1. LaScCu4 (P6/mmm), (10-10) surface, 14.6 Å film: HISS (remark: doubtful: it includes the strain energy of another functional's geometry) E$_{surf}$ 1.24 J/m^2
2. Zr$_{6}$NO$_{2}$ (Pnnm, orthorhombic), (001) slab, t$_{film}$ = 14.6 Å: r2SCAN E$_{surf}$ 1.83 J/m^2
3. Sc$_{2}$ZrAl$_{5}$ (I4/mmm, tetragonal): optB88-vdW (remark: doubtful: it includes the strain energy of another functional's geometry) formation enthalpy -0.50 eV per atom
4. NbMnAs (P$\bar{6}$2m, hexagonal), (10$\bar{1}$0) slab, t$_{film}$ = 22.3 Å: HSE12s (remark: not the ground state; doubtful: it includes the strain energy of another functional's geometry) E$_{surf}$ 1.36 J/m^2
5. KBS$_{2}$ (R$\bar{3}$c, rhombohedral), (10$\bar{1}$1) slab, t$_{film}$ = 10.7 Å: HSE12s ionization potential (IP) 5.90 eV
6. AuGaTe$_{2}$ (P1, triclinic), V$_\text{Te}^{0}$ center (site 4 of 4), 32-atom simulation cell, with respect to the elemental phases: MACE-MPA-0 (machine-learned potential) (remark: doubtful: it includes the strain energy of another functional's geometry) defect formation enthalpy ΔH$_{f}$ 0.81 eV
7. Cu$_{3}$TeS$_{3}$F (R3m, rhombohedral): MS-B86bl calculated largest gap near E$_{F}$ 0.585 eV, calculated gap between the highest occupied and lowest unoccupied levels 0.585 eV
8. Ti4AuZnC2 (P-6m2), B substituting for C, 1 in 8: PBEsol density of states within about 0.4 eV of the Fermi energy 0.736 states/eV per atom